According to DFT (PBE), a two-dimensional structure of PbCl2 (biaxially strained in plane by +3%) has an electron affinity of 4.46 eV.
At the DFT (PBEsol) level, a sheet of Ga6Te3SeS2 (remark: doubtful) shows an electron affinity of 3.86 eV.
At the BLYP level, a sheet of ZrSSe (remark: doubtful) shows an electron affinity of 4.91 eV.
At the DFT (PBEsol) level, a sheet of Sn3Se5S (+3% biaxial strain in its plane) (remark: doubtful) shows an electron affinity of 5.36 eV.
At the PBE+D3 level, a two-dimensional structure of Bi3SbS3Te3 (biaxially strained in plane by +2%) (remark: doubtful) shows an electron affinity of 4.94 eV.
According to DFT-LDA, a two-dimensional structure of BN has an electron affinity of 1.48 eV.
According to HSE06+D3(BJ), a two-dimensional structure of Tl2AlGaSe2Te2 (remark: doubtful) has an electron affinity of 4.41 eV.
At the r2SCAN meta-GGA level, a two-dimensional structure of MoSeTe (remark: doubtful) shows an electron affinity of 4.08 eV.
According to DFT (PBEsol), a sheet of Mo2S3Se (remark: doubtful) has an electron affinity of 5.26 eV.
At the optB86b-vdW level, a two-dimensional structure of MoSSe shows an electron affinity of 4.17 eV.
According to DFT (PBEsol), a two-dimensional structure of SnS2 has an electron affinity of 5.21 eV.
At the DFT (PBE) level, a two-dimensional structure of InSbTe3 (biaxially strained in plane by +1.5%) (remark: doubtful) shows an electron affinity of 4.61 eV.
According to HSE06 hybrid DFT, a two-dimensional structure of WS2 has an electron affinity of 3.59 eV.
At the optB88-vdW level, a two-dimensional structure of PdPtSe2S2 (uniaxial Δa/a0 = +2.25%, with a the shortest lattice vector) shows an electron affinity of 4.42 eV.
At the HSE06@PBE level, a two-dimensional structure of Sb2SeTe2 (biaxially strained in plane by -0.5%) shows an electron affinity of 4.12 eV.
According to r2SCAN meta-GGA, a two-dimensional structure of Bi3SbTe6 has an electron affinity of 4.36 eV.